DFT results

Calculations on the gas-phase silylation Rh(hfac)(CO)2 + SiH2Cl2 → Rh(SiHCl2)(CO)2 + Hhfac (Hhfac: hexafluoroacetylacetone (enol), hfac: hexafluoroacetylacetonate) with ωB97M-V//ωB97X-D3(BJ) (remark: not checked against measurements; an atom bridges the metal and another atom in the product) yield an enthalpy of reaction at 298 K of 92.3 kJ/mol, a Gibbs free energy of the products relative to the reactants at 100 °C and 1 bar of 78.1 kJ/mol, a Gibbs free energy of the products relative to the reactants at 200 °C and 1 bar of 74.4 kJ/mol, a Gibbs free energy of the products relative to the reactants at 300 °C and 1 bar of 70.6 kJ/mol and a Gibbs free energy of the products relative to the reactants at 400 °C and 1 bar of 66.9 kJ/mol.